Computed values

According to r2SCAN+U, Ca2TiWO6 (P2_1/c) has a bulk modulus of 187 GPa.
According to r2SCAN meta-GGA, Ni4Ir (I4/m) has a bulk modulus of 239 GPa.
According to r2SCAN meta-GGA, Zn5TeSe4 (I-4m2) has a bulk modulus of 62 GPa.
According to r2SCAN meta-GGA, hexagonal MnNiGe (P6_3/mmc) has a bulk modulus of 138 GPa.
According to r2SCAN meta-GGA, Ba3Nb2S7 (I4/mmm) has a bulk modulus of 74 GPa.
According to r2SCAN meta-GGA, Nb2Se2S (P2_1/m) has a bulk modulus of 78 GPa.
At the r2SCAN+rVV10 level, Sc10Ga3Te3 (P-62m) shows a bulk modulus of 81 GPa.
At the r2SCAN meta-GGA level, Mn2ZnN (Cmcm) shows a bulk modulus of 101 GPa.
According to r2SCAN meta-GGA, Mn24Fe5 (Fmm2) has a bulk modulus of 72 GPa.
At the r2SCAN meta-GGA level, wurtzite-derived CdGeN2 shows a bulk modulus of 163 GPa.
At the r2SCAN meta-GGA level, Sr2InNbO6 (P21/c) shows a bulk modulus of 159 GPa.
At the r2SCAN+rVV10 level, La5InTe4 (I4/m) shows a bulk modulus of 56 GPa.
At the r2SCAN meta-GGA level, orthorhombic HoNiO3 shows a bulk modulus of 205 GPa.
At the r2SCAN meta-GGA level, Pd5Ag2Sb (I4/mmm) shows a bulk modulus of 149 GPa.
At the r2SCAN meta-GGA level, Hf5Si4 (P4_12_12) shows a bulk modulus of 153 GPa.
According to r2SCAN meta-GGA, RaSr2O3 (P-3m1) has a bulk modulus of 82 GPa.
According to r2SCAN+rVV10, Ag2CdSnSe3S (Pc) has a bulk modulus of 50 GPa.
According to r2SCAN meta-GGA, Ti3WN4 (Pm-3m) has a bulk modulus of 322 GPa.
At the r2SCAN meta-GGA level, NaAg3HfTe4 (P-43m) shows a bulk modulus of 28 GPa.
At the r2SCAN meta-GGA level, MnPd6Tl (I4mm) shows a bulk modulus of 155 GPa.
According to r2SCAN meta-GGA, VMo2O6 (P4_2/mnm) has a bulk modulus of 264 GPa.
According to r2SCAN meta-GGA, Ca4HfN4 (P-1) has a bulk modulus of 95 GPa.
At the r2SCAN+U level, Ba(VO)2(PO4)2 (P2_1/c) shows a bulk modulus of 79 GPa.
In the lab, ZnTe (F-43m) shows a bulk modulus of 51 GPa (zincblende). According to DFT (PBEsol), ZnTe has a bulk modulus of 50 GPa.